Fr2KCrCl6 [Fm-3m] by r2SCAN+U+rVV10 => mean atoms-in-molecules (AIM) charge on Fr 0.89 e, mean atoms-in-molecules (AIM) charge on K 0.85 e, mean atoms-in-molecules (AIM) charge on Cr 1.69 e, mean atoms-in-molecules (AIM) charge on Cl -0.72 e
intermetallic MgMnCo [P4mm] by r²SCAN => mean atoms-in-molecules (AIM) charge on Mg 1.21 e, mean atoms-in-molecules (AIM) charge on Mn -0.16 e, mean atoms-in-molecules (AIM) charge on Co -1.06 e
intermetallic TaNbCrFe [F-43m] by r²SCAN => mean atoms-in-molecules (AIM) charge on Ta 0.54 e, mean atoms-in-molecules (AIM) charge on Nb 0.69 e, mean atoms-in-molecules (AIM) charge on Cr -0.34 e, mean atoms-in-molecules (AIM) charge on Fe -0.89 e
intermetallic Pd₂Cu₂Au₇ [Immm] by r²SCAN => mean atoms-in-molecules (AIM) charge on Pd -0.01 e, mean atoms-in-molecules (AIM) charge on Cu 0.36 e, mean atoms-in-molecules (AIM) charge on Au -0.10 e
dysprosium iron antimonide (Dy₆FeSb₂) [P-62m] by r2SCAN+rVV10 => mean atoms-in-molecules (AIM) charge on Dy 1.07 e, mean atoms-in-molecules (AIM) charge on Fe -2.42 e, mean atoms-in-molecules (AIM) charge on Sb -2.00 e
HgZrAs₂O₈ [C2/m] by r²SCAN => mean atoms-in-molecules (AIM) charge on Hg 1.15 e, mean atoms-in-molecules (AIM) charge on Zr 2.79 e, mean atoms-in-molecules (AIM) charge on As 2.89 e, mean atoms-in-molecules (AIM) charge on O -1.22 e
yttrium magnesium titanium sulfide (YMgTiS₄) [Imma] by r²SCAN => mean atoms-in-molecules (AIM) charge on Y 2.03 e, mean atoms-in-molecules (AIM) charge on Mg 1.68 e, mean atoms-in-molecules (AIM) charge on Ti 1.75 e, mean atoms-in-molecules (AIM) charge on S -1.37 e
Sr2AgRuO6 [R3] by r²SCAN => mean atoms-in-molecules (AIM) charge on Ag 1.05 e, mean atoms-in-molecules (AIM) charge on Sr 1.64 e, mean atoms-in-molecules (AIM) charge on Ru 2.18 e, mean atoms-in-molecules (AIM) charge on O -1.08 e
intermetallic PdPtAl₂ [Fm-3m] by r²SCAN => mean atoms-in-molecules (AIM) charge on Pd -1.39 e, mean atoms-in-molecules (AIM) charge on Pt -2.68 e, mean atoms-in-molecules (AIM) charge on Al 2.03 e
MoWSe₃S [P-6m2] by r2SCAN+rVV10 => mean atoms-in-molecules (AIM) charge on W 1.32 e, mean atoms-in-molecules (AIM) charge on Mo 1.05 e, mean atoms-in-molecules (AIM) charge on Se -0.54 e, mean atoms-in-molecules (AIM) charge on S -0.75 e
Fe₅Y₃O₁₂ garnet by r2SCAN+U => mean atoms-in-molecules (AIM) charge on Y 2.27 e, mean atoms-in-molecules (AIM) charge on Fe 1.84 e, mean atoms-in-molecules (AIM) charge on O -1.34 e
C15H13HgNOS2 [Cc] by r2SCAN+rVV10 => mean atoms-in-molecules (AIM) charge on N -1.31 e, mean atoms-in-molecules (AIM) charge on H 0.07 e, mean atoms-in-molecules (AIM) charge on Hg 0.58 e, mean atoms-in-molecules (AIM) charge on C 0.07 e, mean atoms-in-molecules (AIM) charge on O -1.21 e, mean atoms-in-molecules (AIM) charge on S 0.04 e